Computed values

Calculations on the (001) facet of rutile MnF2 (8.3 Å thin film) with WC (remark: not the ground state) yield an E_vac − E_CBM of 2.87 eV.

Calculations on BaSr2TiMoO8 in R3m, no. 160 with PET-MAD-S 1.6 (machine-learned potential) (remark: doubtful: the cell and its end members may not have kept one structure) yield an enthalpy of mixing ΔH_mix from the R3m end members Ba3TiMoO8 and Sr3TiMoO8 of 10.16 meV per atom.

With WC, we obtain for the (10-10) facet of ZrN in P63/mmc, no. 194 (8.3 Å thin film) (remark: doubtful: it includes the strain energy of another functional's geometry) a surface energy of 2.49 J/m2.

With PET-MAD-S 1.6 (machine-learned potential), we obtain for Zn2TiSnO6 in R3, no. 146 a volume per atom of 10.7 A^3/atom.

Calculations on the (10-10) facet of ordered PbS0.75Se0.25 in R-3m, no. 166 (3.7 Å thin film) with revPBE yield an E_vac − E_CBM of 3.27 eV.

With DFT (PBE), we obtain for ordered Ge0.25Si0.75O2 in Pmmm, no. 47 a volume per atom of 8.5 A^3/atom.

Calculations on a 2D form of Sn5ZnO6 in Pmm2, no. 25 (2L) with PBE+D3(BJ) yield a computed minimum vertical band gap of 1.536 eV.

Experiment gives Al2SiO5 (Pnnm) a formation enthalpy of -2576.8 kJ/mol, or -3.3383 eV/atom (andalusite, 298.15 K). Calculations on andalusite (Al2SiO5) with r2SCAN meta-GGA yield a formation energy of -3.26 eV/atom.

With DFT (PBE), we obtain for Si substituting for Ga (site 4 of 4) in InGa4AlSb6 in P3m1 (1 in 12) a lattice constant a of 4.468 angstrom, a unit-cell edge length c of 21.68 angstrom, a ⟨d_NN⟩ (dopant site, 4-fold coordination) of 2.684 angstrom and a change in cell volume per atom of 0.230 %.

Calculations on Si4Ge3C in P-43m, no. 215 with DFT (PBE) yield a DOS within ~0.4 eV of E_F of 0.101 states/eV per atom and an enthalpy of mixing ΔH_mix from the F-43m end members SiGe and SiC of 268.6 meV per atom.

Calculations on the neutral V(B) defect in CaB6 in Pm-3m, no. 221 (B-rich environment, 56 atoms per supercell) with SCAN (remark: doubtful: it includes the strain energy of another functional's geometry) yield a formation enthalpy of 4.76 eV.

Experiment gives bulk SiO2 (quartz, P3121) a band gap of 9.0 eV (approximate). Calculations on the (0001) facet of α-quartz SiO2 in P3121, no. 152 (9.1 Å thin film) with DFT (PBE) yield a computed E_g of 3.78 eV.

Calculations on a (0001)-oriented slab of Zn (about 7 Å thick, with silver in place of the outermost zinc) with DFT (PBEsol) yield a mean NN distance of 2.612 angstrom, a z_max − z_min of the atomic positions of 4.868 angstrom and a minimum distance d_min from a substitution site to any atom in the rest of the slab of 2.863 angstrom.

With DFT (PBEsol), we obtain for the Bi(Sn) defect in ordered Sn0.25Si0.25Ge0.5 in R3m, no. 160 (+3% biaxial strain in the (0001) plane (cubic {111}), 1 in 7 substituted) a DOS within ~0.4 eV of E_F of 0.157 states/eV per atom.

Calculations on ordered Sn0.5Ge0.5Se in P21/m, no. 11 with rev-vdW-DF2 yield a volume per atom of 25.6 A^3/atom.

When Fe0.5Ni0.5 (alloy, Fm-3m) is measured, the ordered moment is 2.6 μB (for Fe, neutron diffraction and magnetometry). With DFT (PBE), we obtain for L10 FeNi in P4/mmm a DOS within ~0.4 eV of E_F of 0.715 states/eV per atom, a spin polarization around the Fermi energy of -49.51 % and a maximum site-projected spin moment of 2.811 Bohr magnetons.

Calculations on the (010) facet of ordered Ge0.5Si0.5O2 in P21/c, no. 14 (6.5 Å thin film) with DFT (PBEsol) yield an E_vac − E_CBM of 5.46 eV.

With PBE+D3(BJ), we obtain for the S(Cl) defect in Rb2SbCl6 in Fm-3m, no. 225 (1 of 24 replaced) a DOS within ~0.4 eV of E_F of 0.215 states/eV per atom.

With DFT (PBEsol), we obtain for the neutral Zn(Pd) defect (site 1 of 2) in Pd2Zn in Pnma, no. 62 (24 atoms per supercell) a DOS within ~0.4 eV of E_F of 0.342 states/eV per atom.

Calculations on a neutral Zr-on-Si antisite in ZrSiC2 in R3m (28-atom cell, from the pure elements) with DFT-LDA (remark: doubtful: it includes the strain energy of another functional's geometry) yield a formation enthalpy of -0.46 eV.

Calculations on a neutral Ru vacancy in MgRuSn4 in I4/mcm (24-atom cell, from the pure elements) with SevenNet-l3i5 (machine-learned potential) yield a formation enthalpy of 1.39 eV.

With r2SCAN meta-GGA, we obtain for the Ga(Sn) defect in ordered Sn0.25Si0.75 in Pmma, no. 51 (Ga doping level: 12.5%) a lattice constant a of 3.922 angstrom, a lattice constant b of 8.098 angstrom, a unit-cell edge length c of 5.743 angstrom, a ⟨d_NN⟩ (dopant site, 4-fold coordination) of 2.525 angstrom and a change in cell volume per atom of -1.463 %.

With DFT (PBE), we obtain for ordered Ga1.5Al0.5O3 in Cm, no. 8 a lattice constant a of 12.30 angstrom, a lattice constant b of 3.037 angstrom and a unit-cell edge length c of 5.834 angstrom.

With SevenNet-l3i5 (machine-learned potential), we obtain for Ga2AlPAs2 in Cm, no. 8 (remark: without LO-TO splitting) a highest-frequency Γ mode without LO–TO splitting of 404 cm⁻¹.

With rev-vdW-DF2, we obtain for a neutral Te vacancy in NbWS3Te in P3m1 (under +0.8% of biaxial strain in the (0001) plane (on the ordered crystal's own axes), 24-atom cell) an average outward breathing displacement of the defect's nearest neighbours of -0.089 angstrom and a maximum host-atom displacement of 0.113 angstrom.

Calculations on the (111) facet of diamond (C) (H-terminated 4.1 Å slab) with DFT (PBE) yield an E_vac − E_CBM of 1.07 eV.

With revPBE, we obtain for the (11-20) facet of ordered Ga0.5Al0.5P0.5Sb0.5 in P3m1, no. 156 (6.2 Å thin film) an E_vac − E_CBM of 4.43 eV.

Calculations on Mn substituting for Sc in BaSc4Si3 in P4/mmm (25% Mn) with DFT-LDA yield a DOS within ~0.4 eV of E_F of 0.838 states/eV per atom, a spin polarization around the Fermi energy of -10.44 %, a net spin magnetization integrated over the cell of 2.895 Bohr magnetons and a maximum site-projected spin moment of 3.025 Bohr magnetons.

With WC, we obtain for the (100) facet of Li2BaGa2 in I4/mmm, no. 139 (7.4 Å thin film) a computed E_g of 0.00 eV.

With HSE06 hybrid DFT, we obtain for the neutral Ge(P) defect in a sheet of MnP2GeSe6 (30 atoms per supercell) an E_vac − E_CBM of 5.47 eV.

With DFT-LDA, we obtain for the Zn(Al) defect (site 1 of 7) in Al7AsSb6 in R3m, no. 160 (Zn doping level: 14.3%) a computed energy gap between occupied and unoccupied states of 0.000 eV.

With DFT (PBEsol), we obtain for ordered AlSb0.75As0.25 in P-43m, no. 215 a volume per atom of 27.6 A^3/atom.